Calculated properties

When P_Si–P_Si in hafnon (hafnium orthosilicate) (charge -1, spin 1/2, about C1 symmetry, nucleus: O with 1 P at 1.72 Å and 2 Hf at 2.11 to 2.12 Å, 1.72 Å from the atom with the most spin, the higher in isotropic coupling's size of 2 such) is calculated with HSE06 (remark: this charge is never the stable one), the principal component of A(¹⁷O) with the smallest absolute value is -87.2 MHz, the ¹⁷O A-tensor eigenvalue of intermediate magnitude is -87.5 MHz, the principal component of A(¹⁷O) with the largest absolute value is -139 MHz and the core-polarisation term of the isotropic ¹⁷O HFCC is 12.5 MHz.
When a Cu_Y center in cubic yttrium(III) oxide (Ia3̄) (charge -1, spin 1/2, on the Y site with 6 O at a mean 2.28 Å, about C1 symmetry, nucleus: O with 1 Cu at 2.13 Å and 3 Y at 2.24 to 2.34 Å, 2.13 Å from the atom with the most spin) is calculated with HSE06, the principal component of A(¹⁷O) with the smallest absolute value is -20.3 MHz, the ¹⁷O A-tensor eigenvalue of intermediate magnitude is -20.5 MHz, the principal component of A(¹⁷O) with the largest absolute value is -60.6 MHz and the core-polarisation term of the isotropic ¹⁷O HFCC is 10.7 MHz.
When Sn on Si's site next to interstitial Cu in alpha-quartz SiO2 (P3221) (charge +2, spin 1/2, about C1 symmetry, nucleus: O with 1 Si at 1.67 Å, 1 Sn at 1.97 Å and 1 Cu at 2.09 Å, 2.09 Å from the atom with the most spin) is calculated with HSE06, the principal component of A(¹⁷O) with the smallest absolute value is -25.9 MHz, the ¹⁷O A-tensor eigenvalue of intermediate magnitude is -26.1 MHz, the principal component of A(¹⁷O) with the largest absolute value is -51.4 MHz and the core-polarisation term of the isotropic ¹⁷O HFCC is 6.02 MHz.
We ran HSE06 on Ta_Zr–Sc_Zr in monoclinic zirconium oxide (charge +1, spin 1/2, about C1 symmetry, nucleus: O with 1 Sc at 2.14 Å and 2 Zr at 2.20 to 2.26 Å, with the most spin) and found that its principal component of A(¹⁷O) with the smallest absolute value is 79.3 MHz, its ¹⁷O A-tensor eigenvalue of intermediate magnitude is 80.2 MHz, its principal component of A(¹⁷O) with the largest absolute value is -290 MHz and its core-polarisation term of the isotropic ¹⁷O HFCC is 105 MHz.
When Cuᵢ–N_O in monoclinic hafnium dioxide (charge +1, spin 1/2, on the O site with 3 Hf at a mean 2.08 Å, about C1 symmetry, nucleus: O with 1 Cu at 1.95 Å and 3 Hf at 2.15 to 2.19 Å, 1.95 Å from the atom with the most spin, mean of 2 alike) is calculated with HSE06, the principal component of A(¹⁷O) with the smallest absolute value is -31.0 MHz, the ¹⁷O A-tensor eigenvalue of intermediate magnitude is -31.3 MHz, the principal component of A(¹⁷O) with the largest absolute value is -83.8 MHz and the core-polarisation term of the isotropic ¹⁷O HFCC is 14.1 MHz.
We ran HSE06 on V_Ga–Ca_Ga in monoclinic gallia (charge -1, spin 1/2, on the Ga site with 4 O at a mean 1.84 Å and the Ga site with 6 O at a mean 2.00 Å, about C1 symmetry, nucleus: O with 3 Ga at 1.83 to 1.95 Å, 2.56 Å from the atom with the most spin) and found that its principal component of A(¹⁷O) with the smallest absolute value is -1.97 MHz, its ¹⁷O A-tensor eigenvalue of intermediate magnitude is -2.06 MHz, its principal component of A(¹⁷O) with the largest absolute value is -8.95 MHz and its core-polarisation term of the isotropic ¹⁷O HFCC is 1.40 MHz.
We ran HSE06 on a Cr_Ti center in tetragonal strontium titanium oxide (I4/mcm) (charge +1, spin 1/2, about C1 symmetry, nucleus: O with 1 Cr at 1.75 Å, 1 Ti at 2.28 Å and 3 Sr at 2.63 to 2.82 Å, 1.75 Å from the atom with the most spin) (remark: some of the distortion may be the host's own) and found that its principal component of A(¹⁷O) with the smallest absolute value is -2.57 MHz, its ¹⁷O A-tensor eigenvalue of intermediate magnitude is 11.0 MHz, its principal component of A(¹⁷O) with the largest absolute value is 11.9 MHz and its core-polarisation term of the isotropic ¹⁷O HFCC is -12.1 MHz.
When Sr_Hf–La_Zr in ordered Hf₀.₅Zr₀.₅O₂ (Pc) (polar orthorhombic phase, Hf and Zr in alternate (001) planes, charge 0, spin 1/2, about C1 symmetry, nucleus: O with 2 Zr at 2.06 to 2.13 Å and 1 Hf at 2.15 Å, 2.75 Å from the atom with the most spin) is calculated with HSE06 (remark: the defect's images may have set the spin's place), the principal component of A(¹⁷O) with the smallest absolute value is 0.38 MHz, the ¹⁷O A-tensor eigenvalue of intermediate magnitude is 0.55 MHz, the principal component of A(¹⁷O) with the largest absolute value is -12.5 MHz and the core-polarisation term of the isotropic ¹⁷O HFCC is 3.54 MHz.
We ran HSE06 on N_O–Al_Sn in rutile stannic oxide (charge -1, spin 1/2, about C2v symmetry, nucleus: O with 3 Sn at 2.04 to 2.09 Å, 2.74 Å from the atom with the most spin) and found that its principal component of A(¹⁷O) with the smallest absolute value is 5.07 MHz, its ¹⁷O A-tensor eigenvalue of intermediate magnitude is 7.93 MHz, its principal component of A(¹⁷O) with the largest absolute value is 8.59 MHz and its core-polarisation term of the isotropic ¹⁷O HFCC is -0.05 MHz.
We ran HSE06 on Co on Al's site in alpha-Al2O3 (R-3c) (charge +1, spin 1/2, about C3 symmetry, nucleus: O with 4 Al at 1.83 to 1.98 Å, 3.79 Å from the atom with the most spin, mean of 3 alike) and found that its principal component of A(¹⁷O) with the smallest absolute value is -0.23 MHz, its ¹⁷O A-tensor eigenvalue of intermediate magnitude is -0.39 MHz, its principal component of A(¹⁷O) with the largest absolute value is -1.58 MHz and its core-polarisation term of the isotropic ¹⁷O HFCC is 0.13 MHz.
When Si_La–Ge_La in hexagonal lanthanum(III) oxide (charge +1, spin 1/2, about C1 symmetry, nucleus: O with 1 Si at 1.67 Å and 2 La at 2.42 to 2.43 Å, 2.77 Å from the atom with the most spin) is calculated with HSE06 (remark: this charge is never the stable one), the principal component of A(¹⁷O) with the smallest absolute value is -31.8 MHz, the ¹⁷O A-tensor eigenvalue of intermediate magnitude is -32.0 MHz, the principal component of A(¹⁷O) with the largest absolute value is -50.2 MHz and the core-polarisation term of the isotropic ¹⁷O HFCC is 4.44 MHz.
We ran HSE06 on a Cu_Ge center in tetragonal germanium oxide (charge -2, spin 1/2, about C2h symmetry, nucleus: O with 2 Ge at 1.82 to 1.83 Å and 1 Cu at 1.95 Å, 1.95 Å from the atom with the most spin, mean of 2 alike) and found that its principal component of A(¹⁷O) with the smallest absolute value is -44.1 MHz, its ¹⁷O A-tensor eigenvalue of intermediate magnitude is -44.4 MHz, its principal component of A(¹⁷O) with the largest absolute value is -75.9 MHz and its core-polarisation term of the isotropic ¹⁷O HFCC is 7.37 MHz.